Crystal & Space group & System & Functional & Remark & ΔΦ relative to the clean surface [eV] \\
\hline
metallic rhodium & No. 225 & manganese as a solute on the (111) face, Mn dopant occupying a surface Rh lattice site at the step foot, one dopant per 8.0 Å step length, non-reconstructed (332) vicinal slab, 12.3 Å terraces, close-packed B-step with a triangular microfacet & DFT (PBEsol) & converged only to about 0.04 eV & 0.08 \\